Computed values

GeSi<sub>3</sub> [P-4m2], under biaxial strain of -1.6% in the (001) plane by r2SCAN → energy relative to the unstrained cell 5.976 meV/atom, mean in-plane stress, positive in tension -2.935 GPa
MgZnO<sub>2</sub> [R-3m], under uniaxial strain of +0.8% in the [1-100] direction by PET-OMAD-S (machine-learned potential) → energy relative to the unstrained cell 0.479 meV/atom, uniaxial stress, positive in tension 1.959 GPa
YGaN<sub>2</sub> [P-4m2], under biaxial strain of -0.75% in the (110) plane by PET-MAD-S 1.6 (machine-learned potential) → energy relative to the unstrained cell 0.657 meV/atom, mean in-plane stress, positive in tension -1.019 GPa
YSeH [P-6m2], +2.4% uniaxial strain along [11-20] by optB86b-vdW → energy relative to the unstrained cell 4.397 meV/atom, uniaxial stress, positive in tension 3.585 GPa
B<sub>2</sub>NAs [P-4m2], +2% biaxial strain parallel to (001), zero out-of-plane strain by r2SCAN → energy relative to the unstrained cell 10.99 meV/atom, mean in-plane stress, positive in tension 9.114 GPa
rutile germania, under biaxial strain of +1.5% in the (100) plane by PET-OMAD-S (machine-learned potential) → energy relative to the unstrained cell 5.156 meV/atom, mean in-plane stress, positive in tension 5.840 GPa
MgZnSe2 [R-3m], +2% biaxial strain in the (0001) plane, other dimensions held by SevenNet-l3i5 (machine-learned potential) → energy relative to the unstrained cell 7.932 meV/atom, mean in-plane stress, positive in tension 3.010 GPa
sphalerite (zinc sulphide), under biaxial strain of -1.2% in the (001) plane by PBE → energy relative to the unstrained cell 1.901 meV/atom, mean in-plane stress, positive in tension -1.096 GPa
zincblende cadmium telluride, under biaxial strain of +1% in the (001) plane by bond-order (force field) → energy relative to the unstrained cell 1.007 meV/atom, mean in-plane stress, positive in tension 0.471 GPa
cubic aluminum arsenide, ε = +4.5% along [001], all other strain components zero by LAK → energy relative to the unstrained cell 17.03 meV/atom, uniaxial stress, positive in tension 5.095 GPa
lanthanum fluoride sulfide (LaSF) [P4/nmm], under biaxial strain of +1.5% in the (001) plane by PET-MAD-S 1.6 (machine-learned potential) → energy relative to the unstrained cell 3.862 meV/atom, mean in-plane stress, positive in tension 2.091 GPa
sphalerite zinc(II) selenide, under biaxial strain of +0.8% in the (001) plane by PET-MAD-S 1.6 (machine-learned potential) → energy relative to the unstrained cell 0.797 meV/atom, mean in-plane stress, positive in tension 0.665 GPa
Ge<sub>3</sub>Si [P-4m2], ε = +4.5% along [001], all other strain components zero by PBE → energy relative to the unstrained cell 16.32 meV/atom, uniaxial stress, positive in tension 4.852 GPa
magnesium silicide (Mg<sub>2</sub>Si) [Fm-3m], under biaxial strain of -0.5% in the (110) plane by PET-OMAD-S (machine-learned potential) → energy relative to the unstrained cell 0.392 meV/atom, mean in-plane stress, positive in tension -0.600 GPa
antifluorite sodium selenide, +1% biaxial strain parallel to (111), zero out-of-plane strain by PET-OMAD-S (machine-learned potential) → energy relative to the unstrained cell 0.879 meV/atom, mean in-plane stress, positive in tension 0.526 GPa
SiSn [P-6m2], -2.4% biaxial strain parallel to (0001), zero out-of-plane strain by GFN1-xTB (tight binding) → energy relative to the unstrained cell 15.79 meV/atom, mean in-plane stress, positive in tension -4.091 GPa
antifluorite rubidium telluride [Fm-3m], under uniaxial strain of -3% in the [001] direction by r2SCAN → energy relative to the unstrained cell 2.225 meV/atom, uniaxial stress, positive in tension -0.442 GPa
tetragonal diplatinum silicide, under biaxial strain of +0.5% in the (001) plane by MACE-MPA-0 (machine-learned potential) (remark: doubtful) → energy relative to the unstrained cell 0.489 meV/atom, mean in-plane stress, positive in tension 1.009 GPa
CaC2-type yttrium dicarbide, ε = -3% along [001], all other strain components zero by PET-OMat-S (machine-learned potential) → energy relative to the unstrained cell 19.46 meV/atom, uniaxial stress, positive in tension -16.09 GPa
NaNO2 [Imm2], -1% biaxial strain in the (010) plane by MACE-MPA-0 (machine-learned potential) → energy relative to the unstrained cell 0.396 meV/atom, mean in-plane stress, positive in tension -0.464 GPa
KTO (KTaO<sub>3</sub>) [Pm-3m], ε = -4.5% along [001], all other strain components zero by PBEsol → energy relative to the unstrained cell 43.86 meV/atom, uniaxial stress, positive in tension -26.20 GPa
Ga3NP2 [I-4m2], +0.75% biaxial strain in the (001) plane by PBEsol → energy relative to the unstrained cell 0.623 meV/atom
γ-magnesium orthosilicate, under biaxial strain of -0.8% in the (001) plane by PBEsol → energy relative to the unstrained cell 1.545 meV/atom, mean in-plane stress, positive in tension -3.019 GPa
half-Heusler lithium zinc phosphide, under uniaxial strain of -0.5% in the [001] direction by PBEsol → energy relative to the unstrained cell 0.173 meV/atom, uniaxial stress, positive in tension -0.595 GPa